{"compound": "LiMgPdSn-type CrFeCoGa", "method": "r2SCAN", "interband contribution to ε2 at 0.5 eV": 9.3, "interband contribution to ε2 at 0.75 eV": 33, "interband contribution to ε2 at 1 eV": 52, "interband contribution to ε2 at 1.25 eV": 35, "interband contribution to ε2 at 1.5 eV": 33, "interband contribution to ε2 at 2 eV": 33}
{"compound": "CuAuO2", "space_group": "C2/m", "method": "r2SCAN", "interband contribution to ε2 at 3 eV": 4.3, "interband contribution to ε2 at 5 eV": 7.0}
{"compound": "Ti6Ir2In", "space_group": "C2/m", "method": "r2SCAN", "interband contribution to ε2 at 3 eV": 16, "interband contribution to ε2 at 5 eV": 11}
{"compound": "Ni7GeP2", "space_group": "I4/mmm", "method": "r2SCAN", "interband contribution to ε2 at 0.5 eV": 55, "interband contribution to ε2 at 0.75 eV": 48, "interband contribution to ε2 at 1 eV": 41, "interband contribution to ε2 at 1.25 eV": 36, "interband contribution to ε2 at 1.5 eV": 28, "interband contribution to ε2 at 2 eV": 17}
{"compound": "MgNiGa4", "space_group": "Cmcm", "method": "r2SCAN", "interband contribution to ε2 at 0.5 eV": 85, "interband contribution to ε2 at 0.75 eV": 66, "interband contribution to ε2 at 1 eV": 55, "interband contribution to ε2 at 1.25 eV": 43, "interband contribution to ε2 at 1.5 eV": 37, "interband contribution to ε2 at 2 eV": 35}
{"compound": "Sr2Au4Zn3Sn", "space_group": "P-4m2", "method": "r2SCAN", "interband contribution to ε2 at 0.5 eV": 88, "interband contribution to ε2 at 0.75 eV": 54, "interband contribution to ε2 at 1 eV": 49, "interband contribution to ε2 at 1.25 eV": 36, "interband contribution to ε2 at 1.5 eV": 29, "interband contribution to ε2 at 2 eV": 18}
{"compound": "MgZrAu2", "space_group": "P4/mmm", "method": "r2SCAN", "interband contribution to ε2 at 0.5 eV": 42, "interband contribution to ε2 at 0.75 eV": 33, "interband contribution to ε2 at 1 eV": 33, "interband contribution to ε2 at 1.25 eV": 23, "interband contribution to ε2 at 1.5 eV": 13, "interband contribution to ε2 at 2 eV": 11}
{"compound": "Cu2AgAu2Al2", "space_group": "C2/m", "method": "r2SCAN", "interband contribution to ε2 at 3 eV": 11, "interband contribution to ε2 at 5 eV": 4.8}